Computed values

r²SCAN on r²SCAN+rVV10 geometries gives a surface Hf atom (bonded to 6 O, and to O of the adsorbate; 1.8 Å below the adsorbate-free surface's top heavy atom; one of 2 alike) beside reacted EtCOOH (split into C3H5O2 (on Hf) and H (on O)) on hydroxylated m-HfO₂(1̄11) with terminal and bridging OH coverages of 2.3 and 2.3 nm⁻² (adsorbate coverage of 0.76 per nm²) (remark: other products may be lower) a ground-state Bader charge of Hf of 2.67 e and a q_Bader(Hf) with the core hole (hole charge included) of 2.82 e.